{"compound": "(112) YPd₅As surface", "space_group": "P4/mmm", "method": "r2SCAN", "γ_surf [J/m2]": 1.29}